Simulation summary

| compound | system | theory | remark | result |
|---|---|---|---|---|
| clean (110) facet of Mo | MoO2Cl2 adsorbed on a full inhibitor layer of thiophene (bound by thiophene → C4H4S*; 2.6 per nm²), cell footprint 1.54 nm² | r2SCAN+rVV10 | - | nearest-neighbour distance from the molecule's Mo to inhibitor S 2.54 Å; shortest oxygen–molybdenum distance, from the molecule to the surface 1.91 Å; height of the precursor Mo atom above the topmost heavy atom of the undisturbed layer 1.4 Å; Bader charge of the adsorbate -0.83 e |
| amorphous InGaZnO4 with 6.9 OH per 100 Å² of surface | MoO2Cl2 adsorbed on a full inhibitor layer of butanethiol (bound by BuSH + OH* → C4H9S* + H2O; 5.2 per nm²), less one molecule per cell,, cell footprint 1.16 nm² | r2SCAN+rVV10 | one patch of a glass that a learned potential made; the slab has a lower form | nearest-neighbour distance from the molecule's Mo to inhibitor S 2.52 Å; height of the precursor Mo atom above the topmost heavy atom of the undisturbed layer -2.2 Å; Bader charge of the adsorbate -0.32 e |